Computed values

Th₂BiN₂ (I4/mmm, #139), pressure: 2 GPa by r2SCAN+SOC -> calculated band gap 0.00 eV
CdAuSb (P4/nmm, #129) by MACE-MPA-0 (machine-learned potential) -> formation enthalpy 0.00 eV atom⁻¹